## Cu atom migration along the coincidence-matched Rh(111)/TiN(111) heterointerface with Ti-terminated TiN, 16:13 supercell match, relative rotation 13.9°, with the strain (-0.4% and -0.4%) applied to TiN
r2SCAN results
remark: this method missed its lab check; an idealized interface; metastable, as the host can rebuild around the defect
E(Cu_Rh + V_Rh pair) − E(most stable Cu state there): 1.40 eV